Simulation summary

At the r²SCAN level, an O vacancy near the interface of amorphous HfO2 on amorphous In2O3 (4.2 Å into the amorphous HfO2 from interface 2, at a site bonded to 3 Hf) (remark: one site in one model; shallow levels aren't counted; a lower structure may be missing) shows a stable charge q between the valence and conduction band edges of a-In<sub>2</sub>O<sub>3</sub> of 2 e.